Simulation summary

1. (101) surface of α-cristobalite SiO2 with 4.9 Q³ silanols/nm², band of the O-H stretch of hydrogen-bonded OH bonded to Hf and Si (one mode per cell) at the reacting site before the step O-HfI3* + H → O-HfI2* + HI (earlier: HfI4 binds at O-H and loses I as HI), cell area 1.6 nm²: DFT-PBEsol (remark: such values missed their lab check in r2SCAN+rVV10) harmonic wavenumber 3183 cm-1